First-principles data

crystal & symmetry & system & theory & remark & result & experiment \\
\hline
Ca3 Cu4 Sr1 & P3m1 & - & PET-OMAD-S (machine-learned potential) & without LO-TO splitting & highest phonon wavenumber at q = 0 (without LO–TO splitting) 219 cm^-1 & - \\
carbon dioxide & P4$_{2}$/mnm & under 2 GPa pressure & HSE06+D3 & - & unit-cell parameter a 4.090 Å; lattice parameter c 4.609 Å; ρ 1.895 g/cm3; mean NN distance 1.161 Å; distance from carbon to the closest atom in its first coordination shell 1.161 Å; distance from C to its farthest first-shell neighbor 1.161 Å & CO2 (solid, Pa-3) at ambient pressure: density = 1.53 g/cm³ (solid) \\
Cr1 Mn1 V8 & C2/m & - & MACE-MPA-0 (machine-learned potential) & - & atomic volume 13 Å3/atom & - \\
Cd8 S3 Se1 Te4 & C2 & - & PET-OMat-S (machine-learned potential) & - & bulk elastic modulus 41 GPa & - \\
Al1 Fe1 Sn1 & I4mm & - & DFT (LDA) & - & magnetization M 0.3 μB/atom & - \\
VZnCd2Al3 & C2/m & - & SevenNet-l3i5 (machine-learned potential) & - & lowest q = 0 optical phonon frequency ν$_{opt}$ (minus sign if imaginary) 34.20 cm^-1 & - \\
LiNbO3-type zinc metagermanate & R3c & - & TM & - & theoretical band gap 1.9 eV & - \\
Hf3 S4 Se4 Ti1 & P-3m1 & ε$_{biax}$ = +1% in the (0001) plane & r2SCAN+D3(BJ) & - & theoretical band gap 0.2 eV & - \\
La2Au6Tl & P-3m1 & - & HISS & - & theoretical band gap 0.0 eV & - \\
cesium silver bismuth chloride double perovskite & Fm-3m & ε$_{biax}$ = -0.75% in the (001) plane & SCAN+rVV10 & - & electron effective mass m* 0.37 mₑ & - \\
Al1 La3 Ru1 & Fmmm & - & PET-OMat-S (machine-learned potential) & - & G$_{VRH}$ 14.53 GPa; Hill-averaged Young's modulus 39.73 GPa; Poisson's ratio from the Hill-averaged bulk and shear moduli 0.367; isotropic aggregate V$_{P}$ 3.233 km s⁻¹; shear sound speed (polycrystalline) 1.480 km s⁻¹; Debye characteristic temperature from elastic data 164.9 K & - \\
Cr1 Ni1 & P4/mmm & - & RPA@PBEsol & doubtful: it includes the strain energy of another functional's geometry & formation energy from the elements 0.1 eV/atom & - \\
silver thiogallate & R-3m & - & DFT-r2SCAN & - & theoretical min. direct gap 1.704 eV & AgGaS2 (I-42d): band gap = 2.7 eV \\
HfMgTi2Bi2 & I4mm & - & DFT-PBEsol & - & formation energy from the elements -0.2 eV/atom & - \\
disilver trioxide & Fdd2 & - & DFT-HSE06 & - & theoretical min. direct gap 2.080 eV & - \\
In2Ge2O7 & Fd-3m & +2.4% uniaxial strain along [110] & DFT-HSE06 & - & theoretical band gap 3.1 eV & unstrained In2Ge2O7 (C2/m): band gap = 4.43 eV \\